First-principles data

Cr1 Mo7 N8 (P3m1), fluorine substituting for nitrogen (site 4 of 4), doped with 12.5% fluorine by PBEsol -> N(E) within ~0.4 eV of EF 0.459 states/eV per atom